formula	space group	theory	result
Ca4TbO(BO3)3	Cm	DFT (r2SCAN)	largest electro-optic tensor element rij 2.22 pm/V; (n³r)_max 11.9 pm/V; largest n³r divided by the dielectric constant along the field 1.12 pm/V
Ba2TiSi2O8	P4bm	DFT (r2SCAN)	largest electro-optic tensor element rij 4.85 pm/V; (n³r)_max 27.1 pm/V; largest n³r divided by the dielectric constant along the field 2.08 pm/V
TiPtSi	F-43m	DFT (r2SCAN)	largest electro-optic tensor element rij 1.05 pm/V; (n³r)_max 69.0 pm/V; largest n³r divided by the dielectric constant along the field 3.20 pm/V; index of refraction 4.033
KCu2NbS4	Ama2	DFT (r2SCAN)	largest electro-optic tensor element rij 2.35 pm/V; (n³r)_max 28.4 pm/V; largest n³r divided by the dielectric constant along the field 2.22 pm/V
PrP3O9	C2221	DFT (r2SCAN)	largest electro-optic tensor element rij 1.04 pm/V; (n³r)_max 4.60 pm/V; largest n³r divided by the dielectric constant along the field 0.66 pm/V
TlZnAsO4	P21	DFT (r2SCAN)	largest electro-optic tensor element rij 2.59 pm/V; (n³r)_max 17.3 pm/V; largest n³r divided by the dielectric constant along the field 1.23 pm/V
In3AlAs4	P-43m	r2SCAN and r2SCAN+rVV10	largest electro-optic tensor element rij 2.75 pm/V; (n³r)_max 99.8 pm/V; largest n³r divided by the dielectric constant along the field 7.34 pm/V; index of refraction 3.31
ZnAl2Te3Se	P1	r2SCAN and r2SCAN+rVV10	largest electro-optic tensor element rij 3.89 pm/V; (n³r)_max 72.2 pm/V; largest n³r divided by the dielectric constant along the field 7.63 pm/V
Sr3Ga3Ge2TaO14	P321	DFT (r2SCAN)	largest electro-optic tensor element rij 0.75 pm/V; (n³r)_max 4.52 pm/V; largest n³r divided by the dielectric constant along the field 0.39 pm/V
Ge(BF4)2	C2	r2SCAN and r2SCAN+rVV10	largest electro-optic tensor element rij 10.7 pm/V; (n³r)_max 35.1 pm/V; largest n³r divided by the dielectric constant along the field 2.94 pm/V
Na2O2	P-62m	DFT (r2SCAN)	largest electro-optic tensor element rij 0.55 pm/V; (n³r)_max 1.79 pm/V; largest n³r divided by the dielectric constant along the field 0.38 pm/V
PtSi3P2	P1	DFT (r2SCAN)	largest electro-optic tensor element rij 2.26 pm/V; (n³r)_max 137 pm/V; largest n³r divided by the dielectric constant along the field 7.94 pm/V